interstitial hydrogen in amorphous indium gallium oxide (In:Ga = 1:1) was studied in DD-PBE0 (remark: a learned potential made the glass; not checked against measurements; only 9 of 32 sites gave a value; in r2SCAN it would probably ionise first at some sites; a larger cell would probably lower r2SCAN's barrier at some sites), where its inter-site standard deviation of the lowest single-step barrier, metal-bound H to hydroxyl, charge -1 equals 0.43 eV.
Within DD-PBE0, amorphous indium gallium zinc oxide (In:Ga:Zn = 10:1:1 in atomic ratio) with interstitial hydrogen (remark: a learned potential made the glass; not checked against measurements; in r2SCAN it would probably ionise first at some sites) is found to have a standard deviation of the minimum single-jump activation energy across sites (H hopping among metals, charge -1) of 0.42 eV.
V_O–H complex with a single H in low-density a-InGaZnO4 (density 4.75 g/cm³) was studied in HSE06 (relaxed in HSE06) (remark: a learned potential made the glass; not checked against measurements), where its inter-site standard deviation of the lowest single-step barrier, metal-bound H to hydroxyl, charge +1 equals 0.39 eV and its standard deviation of the minimum single-jump activation energy across sites (H hopping among metals, charge +1) equals 0.62 eV.
Within DD-PBE0, oxygen vacancy (V_O) in amorphous indium gallium zinc oxide with In:Ga:Zn = 3:1:1 (remark: a learned potential made the glass; not checked against measurements; only 15 of 32 sites gave a value; in r2SCAN it would probably ionise first at most sites; a larger cell would probably lower r2SCAN's barrier at most sites) is found to have an inter-site standard deviation of the lowest single-step vacancy migration energy, charge 0 of 0.64 eV.
interstitial H in amorphous In-Ga-Zn oxide (In:Ga:Zn = 5:1:3) was studied in HISS (remark: a learned potential made the glass; not checked against measurements), where its std. dev. over sites of the lowest single-hop barrier for the proton to move to another O, charge +1 equals 0.27 eV.
O-site vacancy in 2:1 Ga:Zn amorphous oxide (cation atomic ratio) was studied in DD-PBE0 (remark: a learned potential made the glass; not checked against measurements), where its inter-site standard deviation of the lowest single-step vacancy migration energy, charge +2 equals 0.54 eV.
oxygen vacancy (V_O) in amorphous indium gallium zinc oxide with In:Ga:Zn = 1:2:1 was studied in r2SCAN (remark: a learned potential made the glass; not checked against measurements), where its inter-site standard deviation of the lowest single-step vacancy migration energy, charge +2 equals 0.36 eV.
Within HSE06 (relaxed in HSE06), O-site vacancy in 1:5 Ga:Zn amorphous oxide (cation atomic ratio) (remark: a learned potential made the glass; not checked against measurements; in r2SCAN it would probably ionise first at most sites; a larger cell would probably lower r2SCAN's barrier at most sites) is found to have an inter-site standard deviation of the lowest single-step vacancy migration energy, charge 0 of 0.59 eV.
oxygen vacancy (V_O) in amorphous indium gallium zinc oxide with In:Ga:Zn = 2:1:2 was studied in HSE06 (relaxed in HSE06) (remark: a learned potential made the glass; not checked against measurements), where its inter-site standard deviation of the lowest single-step vacancy migration energy, charge +2 equals 0.29 eV.
Within r2SCAN, an O vacancy holding one H in amorphous In-Ga-Zn oxide (In:Ga:Zn = 1:4:1) (remark: a learned potential made the glass; not checked against measurements) is found to have an inter-site standard deviation of the lowest single-step barrier, metal-bound H to hydroxyl, charge +1 of 0.15 eV and a standard deviation of the minimum single-jump activation energy across sites (H hopping among metals, charge +1) of 0.73 eV.
oxygen vacancy (V_O) in amorphous indium gallium zinc oxide with In:Ga:Zn = 2:1:3 was studied in HSE06 (relaxed in HSE06) (remark: a learned potential made the glass; not checked against measurements), where its inter-site standard deviation of the lowest single-step vacancy migration energy, charge +2 equals 0.27 eV.
amorphous indium gallium zinc oxide (In:Ga:Zn = 4:1:1 in atomic ratio) with interstitial hydrogen was studied in HISS (remark: a learned potential made the glass; not checked against measurements; only 5 of 28 sites gave a value; in r2SCAN it would probably ionise first at most sites; a larger cell would probably lower r2SCAN's barrier at most sites), where its inter-site standard deviation of the lowest single-step barrier, metal-bound H to hydroxyl, charge -1 equals 0.60 eV.
Within HISS, oxygen vacancy (V_O) in amorphous indium gallium zinc oxide with In:Ga:Zn = 2:3:1 (remark: a learned potential made the glass; not checked against measurements; in r2SCAN it would probably ionise first at most sites; a larger cell would probably lower r2SCAN's barrier at most sites) is found to have an inter-site standard deviation of the lowest single-step vacancy migration energy, charge 0 of 0.51 eV.
interstitial hydrogen in amorphous indium gallium oxide (In:Ga = 1:5) was studied in r2SCAN (remark: a learned potential made the glass; not checked against measurements; in r2SCAN it would probably ionise first at some sites), where its standard deviation of the minimum single-jump activation energy across sites (H hopping among metals, charge -1) equals 0.32 eV.
Within HISS, interstitial hydrogen in amorphous indium gallium oxide (In:Ga = 1:2) (remark: a learned potential made the glass; not checked against measurements; in r2SCAN it would probably ionise first at some sites; a larger cell would probably lower r2SCAN's barrier at most sites) is found to have an inter-site standard deviation of the lowest single-step barrier, metal-bound H to hydroxyl, charge -1 of 0.55 eV.
amorphous Ga2O3 with an O vacancy was studied in HISS (remark: a learned potential made the glass; not checked against measurements; in r2SCAN it would probably ionise first at most sites; a larger cell would probably lower r2SCAN's barrier at most sites), where its inter-site standard deviation of the lowest single-step vacancy migration energy, charge 0 equals 0.77 eV.